DFT results

Task: estimate the PBE result for SnNiLa$_2$O$_6$ (P2$_1$/c) (+0.5% biaxial strain in the (001) plane).
Answer: lattice constant a 5.683 angstrom, cell length b 5.850 angstrom, unit-cell parameter c 9.790 angstrom, mass density 6.862 g cm⁻³, average nearest-neighbor distance ⟨d$_{NN}$⟩ 2.158 angstrom and minimum distance from O to its nearest neighbors 2.089 angstrom

Task: estimate the PBEsol result for Al$_4$Co (Ccce).
Answer: lattice constant a 5.446 angstrom, cell length b 10.88 angstrom, unit-cell parameter c 5.456 angstrom, mass density 3.428 g cm⁻³ and average nearest-neighbor distance ⟨d$_{NN}$⟩ 2.384 angstrom

Task: estimate the r2SCAN result for AlSc$_2$YN$_4$ (Cm) (-0.75% biaxial strain in the (100) plane).
Answer: lattice constant a 10.55 angstrom, cell length b 3.140 angstrom, unit-cell parameter c 5.609 angstrom, mass density 4.731 g cm⁻³, average nearest-neighbor distance ⟨d$_{NN}$⟩ 2.138 angstrom and minimum distance from Al to its nearest neighbors 2.029 angstrom

Q: What does r2SCAN give for CaK$_2$C$_2$O$_6$ (R$\bar{3}$m) (+1.5% biaxial strain in the (0001) plane)?
A: The lattice constant a is 5.477 angstrom, the unit-cell parameter c is 17.64 angstrom, the mass density is 2.590 g cm⁻³, the average nearest-neighbor distance ⟨d$_{NN}$⟩ is 1.672 angstrom, the minimum distance from K to its nearest neighbors is 2.853 angstrom and the distance from potassium to the furthest atom in its first coordination sphere is 2.996 angstrom.
As measured, unstrained CaK2C2O6 (bütschliite, R-3m) has a = 5.38, c = 18.12 Å and a density of 2.61 g/cm³ (X-ray density).

Task: estimate the PBEsol result for WMoO6 (P21) (+2% uniaxial strain along [100]).
Answer: lattice constant a 3.978 angstrom, cell length b 7.550 angstrom, unit-cell parameter c 7.374 angstrom, mass density 5.635 g cm⁻³, average nearest-neighbor distance ⟨d$_{NN}$⟩ 1.790 angstrom and minimum distance from O to its nearest neighbors 1.727 angstrom

Task: estimate the PBEsol result for NiCo$_2$FeSi$_8$ (P4/mmm) (at 4 GPa).
Answer: lattice constant a 5.293 angstrom, unit-cell parameter c 5.293 angstrom, mass density 5.118 g cm⁻³ and average nearest-neighbor distance ⟨d$_{NN}$⟩ 2.284 angstrom

Task: estimate the PBE result for AlScGaInO$_6$ (Cm) (-1.5% biaxial strain in the (001) plane).
Answer: lattice constant a 12.80 angstrom, cell length b 3.152 angstrom, unit-cell parameter c 6.062 angstrom, mass density 4.890 g cm⁻³, average nearest-neighbor distance ⟨d$_{NN}$⟩ 1.876 angstrom and minimum distance from Sc to its nearest neighbors 2.038 angstrom

Q: What does PBEsol give for wurtzite cadmium(II) selenide (P6$_3$mc) (+0.75% biaxial strain in the (0001) plane)?
A: The lattice constant a is 4.328 angstrom, the unit-cell parameter c is 6.965 angstrom, the mass density is 5.626 g cm⁻³, the average nearest-neighbor distance ⟨d$_{NN}$⟩ is 2.637 angstrom, the minimum distance from Cd to its nearest neighbors is 2.637 angstrom and the distance from cadmium to the furthest atom in its first coordination sphere is 2.638 angstrom.
Experiment gives unstrained CdSe (cadmoselite, wurtzite type, P63mc) a density of 5.66 g/cm³ (X-ray density). Experiment gives unstrained CdSe (wurtzite, P63mc) a = 4.299, c = 7.011 Å.